DFT results

HSE06 hybrid DFT run on ZnTe [F-43m], P on Te's site next to a vacancy of Zn (remark: the host may rearrange around P_Te–v_Zn(+1); P_Te–v_Zn can rearrange into a lower defect) finished: transition level ε(+1/-1) measured from the VBM = 0.45 eV, transition level ε(+1/-1) measured down from the CBM = 1.79 eV